Al₃PAs₂ (space group Imm2), +2% uniaxial strain along [100] / PBE (remark: without LO-TO splitting) / top zone-centre optical mode: 406 cm^-1
SnHfMg₄O₈ (space group C2/m) / MACE-MPA-0 (machine-learned potential) / Hill shear modulus: 68.04 GPa / Young's modulus (Voigt–Reuss–Hill average): 175.2 GPa / polycrystalline Poisson's ratio ν (Hill average): 0.287 / longitudinal wave velocity of the polycrystalline aggregate: 6.650 km/s / S-wave velocity of the polycrystalline material: 3.632 km/s / elastic-constant Debye temperature TD: 526.5 K
InLiNa₂P₂ (space group P-4m2) / PBE / frequency of the lowest Γ-point optical mode (negative values denote imaginary frequencies): 85.07 cm^-1
Y4AgHg2In (space group R-3m), +3.38% shear strain between [0001] and [11-20] / r2SCAN / near-Fermi-level density of states (DOS, window half-width ≈ 0.2 eV): 0.742 states/eV per atom / ΔE vs. the undeformed cell: 2.561 meV per atom / shear stress component: 0.908 GPa
Co₁₀LaNd (space group Pmmm) / PBE / maximum first-shell bond length around lanthanum: 3.210 Å
MoNbSe₄, atomically thin sheet, +2.25% biaxial strain in its plane / MACE-MPA-0 (machine-learned potential) / ΔE vs. the undeformed cell: 9.812 meV per atom / mean normal membrane stress (tension positive): 2.101 N/m
ordered W₀.₂₅Mo₀.₇₅Te₂ (space group Imm2), at 1.5 GPa / r²SCAN+rVV10 / calculated energy gap: 0.78 eV
NbHfN₂ (space group P-6m2) / LDA / near-Fermi-level density of states (DOS, window half-width ≈ 0.2 eV): 0.497 states/eV per atom / Fermi-surface average of vF: 5.409 10⁵ m/s